Calculated properties

Task: estimate the r²SCAN result for Sr4SbAs [Cmcm].
Answer: mean bond length at the As site for 9-fold coordination 3.451 Å

Task: estimate the r²SCAN result for Sr8SbAs3 [Amm2].
Answer: mean bond length at the As site for 9-fold coordination 3.409 Å